Computed values

PBEsol ΔSCF on r2SCAN+rVV10 geometries predicts that a Br atom (in Br4Ti; bonded to Ti, and to Mo of the surface; one of 2 alike) of reacted TiBr4 (split into Br2Ti (on Mo) and 2 × Br (on Mo)) on bare Mo(110) slab (adsorption density 0.89 nm⁻²) (remark: its lab check passed, but had no case like this; other products may be lower) has a Br 3d5/2 binding energy (referenced to the Fermi level, calibrated to one measured line) of 69.37 eV.
r2SCAN ΔSCF on r2SCAN+rVV10 geometries predicts that a Br atom (bonded to Si) of intact adsorbed SiBr4 on bare Ru(0001) slab (adsorption density 0.99 nm⁻²) (remark: its lab check passed, but had no case like this; at best metastable, as a reacted form is lower; a charge-transfer final state, so the main line may lie higher) has a Br 3d5/2 binding energy (referenced to the Fermi level, calibrated to one measured line) of 70.00 eV.
PBEsol ΔSCF on r2SCAN+rVV10 geometries gives a Br atom (bonded to Ti, and to Ir of the surface; one of 3 alike) of intact adsorbed TiBr4 on p(2×2)-O/Ir(111) (0.25 ML, fcc hollow) (adsorption density 0.98 nm⁻²) (remark: its lab check passed, but had no case like this; at best metastable, as a reacted form is lower; a bond of the surface opens) a Br 3d5/2 binding energy (referenced to the Fermi level, calibrated to one measured line) of 68.60 eV.
HSE06 ΔSCF on r2SCAN+rVV10 geometries predicts that a Br atom (bonded to 2 Zr of the surface) of reacted Br2 (split into Br (on Zr) and Br (on O and Zr)) on bare m-ZrO2(-111) surface (adsorption density 0.75 nm⁻²) (remark: its lab check passed, but had no case like this; other products may be lower) has a Br 3d5/2 binding energy (referenced to the vacuum level of the adsorbate-free surface, calibrated to one measured line) of 73.47 eV.